With HSE, we obtain for F adsorbed on free-standing single-layer 2H-MoTe<sub>2</sub> (remark: such sites, shapes and spins missed their lab check) an overall spin moment when the charge is +1 of 0.0 Bohr magnetons, a nearest-neighbor F–Te distance in charge state +1 of 1.93 Å, a z(F) − z(outer atomic plane), charge state q = +1 of 1.52 Å, a Bader net charge on fluorine in charge state +1 of -0.69 e, an overall spin moment when the charge is 0 of 1 Bohr magnetons and a nearest-neighbor F–Te distance in charge state 0 of 2.05 Å.
Calculations on polar orthorhombic (Pca21) Hf0.5Zr0.5O2 with Ge on 6.25% of the cation sites ((001) film at -3% biaxial strain, one quasi-random Hf15Zr15Ge2O64 cell, uniform polarization reversal with the polar and spacer layers swapping roles) with LDA (remark: the same calculation in r2SCAN+rVV10 missed its lab check; real films switch at far lower fields) yield an intrinsic coercive field from max. dE/dP along the path, forward switching of 12.9 MV/cm and an intrinsic coercive field from max. dE/dP along the path, backward switching of 12.2 MV/cm.
With r²SCAN, we obtain for an O atom (bonded to 2 Ga and 1 Zn; 3.17 Å from the defect) at an O vacancy (charge 0; the missing O was bonded to 1 In, 1 Ga and 2 Zn; nearest metals Ga at 1.7 Å, Zn at 1.7 Å, In at 2.6 Å, Zn at 2.8 Å and Ga at 3.7 Å) in melt-quenched amorphous InGaZnO<sub>4</sub> (quench rate 3 K/ps) (remark: such values missed their lab check; a learned potential made the glass) a ¹⁷O C_Q of 4.76 MHz and an electric field gradient asymmetry parameter of 0.41.
Calculations on the As_2O≡Ga• defect near the interface of Al<sub>2</sub>O<sub>3</sub> on cation-ended In<sub>0.5</sub>Ga<sub>0.5</sub>As(001) (d = 0.4 Å into In<sub>0.5</sub>Ga<sub>0.5</sub>As, measured from interface 1 (Al<sub>2</sub>O<sub>3</sub> on the upper, cation-terminated (001) face of In<sub>0.5</sub>Ga<sub>0.5</sub>As)) with HSE (remark: one site in one model) yield a net spin moment of the cell at charge +1 of 0.00 Bohr magnetons, a shortest bond distance from the Ga atom, to a neighbouring O, charge state +1 of 1.83 Å and an IAO charge on the gallium atom (q = +1) of 0.63 e.
Calculations on the reaction F(g) → F(surface) on initially bare Al(111), after adsorbing 1.2 F per nm² (0.83 nm² cell) with RPBE//r²SCAN+rVV10 (remark: r2SCAN+rVV10 missed its lab check) yield an integral reaction energy at this coverage, averaged from zero coverage of -4.82 eV.
Calculations on RuO4 adsorbed on a full inhibitor layer of pivalic acid (bound by tBuCOOH + NH2* → C5H9O2* + NH3; 3.4 per nm²), less one molecule per cell, on non-crystalline Si<sub>3</sub>N<sub>4</sub> with 4.3 surface NH<sub>2</sub> and 4.3 surface NH per square nanometer (1.16 nm² supercell) with rev-vdW-DF2//r²SCAN+rVV10 (remark: not checked against measurements; one patch of a glass that a learned potential made; the slab has a lower form) yield a non-dissociative adsorption energy (negative if bound) of -0.59 eV.
Calculations on cleavage of NH<sub>2</sub>* into NH* and H* on Rh(111) with 6.0 NH per nm² preadsorbed (surface cell area 1.01 nm²) with rev-vdW-DF2 (remark: not checked against measurements) yield a surface reaction energy ΔE, each adsorbate in its own cell of 0.05 eV.
With PBE0-D3(BJ)//ωB97X-D3(BJ), we obtain for the gas-phase ion-pair formation e⁻ + SiMe3(vinyl) → SiMe2(vinyl)⁺ + CH3⁻ + e⁻ (remark: not checked against measurements) a thermochemical threshold at 0 K of 9.95 eV.
With optB88-vdW//rev-vdW-DF2, we obtain for CH<sub>3</sub>CCHC on Ru(10-15) (remark: the same calculation in rev-vdW-DF2 missed its lab check) a formation energy referenced to gas-phase CH<sub>4</sub> and H<sub>2</sub> of 2.57 eV.
With r²SCAN+rVV10, we obtain for bis(ethylcyclopentadienyl)ruthenium adsorbed on a full inhibitor layer of butylamine (bound by BuNH2 → C4H10N* + ½ H2; 5.6 per nm²) on bare TiN(100) surface (1.78 nm² supercell) (remark: not checked against measurements; its electronic state is in doubt) a non-dissociative adsorption energy (negative if bound) of -0.48 eV.
With DD-PBE0, we obtain for interstitial H in amorphous In-Ga oxide (In:Ga = 1:1) (mean over samples, Fermi level at the conduction band minimum, against ½H2) (remark: a learned potential made the glass; the activation energy is too high, to judge by measurements) a formation plus migration energy for long-range diffusion, from the lowest-energy site, charge state +1 of 0.76 eV.
Calculations on wurtzite ZnO with Li on 25% of the cation sites and B on 25% of the cation sites (stress-free, one quasi-random Zn24Li12B12O48 cell) with HSE (remark: not checked against measurements) yield a thickness coupling coefficient kt² of 3.7 %.
With r²SCAN, we obtain for a F–Sn defect pair (F<sub>i</sub>–Sn<sub>Si</sub>) in α-quartz SiO<sub>2</sub> (charge state -1) a mean Bader charge per atom for 2 O atoms lying 3.1 Å from the defect center of -1.62 e, an atoms-in-molecules (AIM) charge of one oxygen atom 3.2 Å from the defect's center of -1.61 e, an atoms-in-molecules (AIM) charge of one silicon atom 3.3 Å from the defect's center of 3.24 e, an atoms-in-molecules (AIM) charge of one oxygen atom 3.4 Å from the defect's center of -1.61 e, an atoms-in-molecules (AIM) charge of one oxygen atom 3.7 Å from the defect's center of -1.61 e and an atoms-in-molecules (AIM) charge of one silicon atom 4.1 Å from the defect's center of 3.22 e.
Calculations on the reaction Y(py)* + 3 F* → Y vacancy + YF3(py)(g) (py = pyridine) at a top Y atom (originally bonded to 8 F) on YF3(010) (1.66 nm² cell) with HSE06-D3(BJ)//r²SCAN+rVV10 (remark: not checked against measurements) yield an E<sub>des</sub> of the etch product of 5.63 eV.
Calculations on wurtzite GaN co-doped with Zn on 8.33% of cation sites and O on 8.33% of anion sites (fully relaxed Ga<sub>44</sub>Zn<sub>4</sub>N<sub>44</sub>O<sub>4</sub> supercell, one special quasi-random structure) with HSE (remark: not checked against measurements) yield a thickness coupling coefficient kt² of 1.7 %.
Calculations on an ordered alloy with bismuth at a site fraction x = 1/16 on the silicon sublattice of Si (Fd-3m) (charge-neutral Si<sub>15</sub>Bi cell with F-43m symmetry, sheared on the (111) plane in the [11-2] direction, remaining stresses relaxed to zero) with r²SCAN yield a strain normal to the shear plane at 21% shear strain of 0.7 %, a strain normal to the shear plane at 24.5% shear strain of 0.6 %, a strain normal to the shear plane at 28% shear strain of 0.3 %, a strain normal to the shear plane at 31.5% shear strain of 0.0 %, a strain normal to the shear plane at 35% shear strain of -0.3 % and a strain normal to the shear plane at 38.5% shear strain of -0.7 %.